When hexagonal dihafnium sulfide [#194] (+1.5% isotropic strain within the (0001) plane) is calculated with GGA-PBEsol, the lowest zone-centre optic mode frequency (negative when imaginary) is 76.37 1/cm.
When HgHf2Ti [P4/mmm] is calculated with HSE, the lowest zone-centre optic mode frequency (negative when imaginary) is 72.06 1/cm.
We ran GGA-PBEsol on WNb2C3 [Cm] and found that its lowest zone-centre optic mode frequency (negative when imaginary) is 161.5 1/cm, its electron-phonon mass enhancement parameter λ is 0.794 and its average distance an electron travels between collisions at 300 K is 2.718 nm.
We ran GGA-PBEsol on trigonal magnesium mercury sulfide (MgHg3S4) [#156] and found that its lowest zone-centre optic mode frequency (negative when imaginary) is 22.31 1/cm.